First-principles data

At the r2SCAN meta-GGA level, an indium–vacancy defect pair (In_Ti–Vac_Ti) in C54 Si₂Ti (at the energy minimum of the migration path) (remark: a rival form or path lies close; not checked against measurements) shows a minimum principal component of the elastic dipole tensor (positive = expansive) of 0.6 eV, a median of the three elastic dipole tensor eigenvalues (positive when the crystal tends to expand) of 9.2 eV and a P1 (elastic dipole principal values ordered P1 ≥ P2 ≥ P3, positive for dilatation of the crystal) of 11.7 eV.